According to rev-vdW-DF2, the dissociation step *Ru(PF3)5 → *Ru(PF3)4 + *PF3 on the (0001) facet of Ru (remark: this method missed its lab check; the saddle is mainly another motion than the bond's breaking) has an activation barrier from the adsorbed reactant of 0.44 eV and an energy of the transition state relative to the gas-phase reactant of -0.07 eV.